Computed values

crystal & space group & case & method & result \\
\hline
NiSi & Pnma & MnP-type structure, axes b < a < c, in biaxial tension in (001), equal strains in the plane, free along its normal & DFT-r2SCAN & Ni–Ni bond length (most elongated bond, biaxial strain ε = 0%) 2.644 Å; Ni–Ni bond length (most elongated bond, biaxial strain ε = 0.8%) 2.664 Å; Ni–Ni bond length (most elongated bond, biaxial strain ε = 2%) 2.693 Å; Ni–Ni bond length (most elongated bond, biaxial strain ε = 4%) 2.742 Å; Ni–Ni bond length (most elongated bond, biaxial strain ε = 6%) 2.792 Å; Ni–Ni bond length (most elongated bond, biaxial strain ε = 8%) 2.842 Å \\
AlNi & #221 & in shear on (123) along [11-1], other stresses relaxed & DFT-r2SCAN & bond length d of the most stretched Ni–Ni pair at a shear strain of 31.5% 3.531 Å \\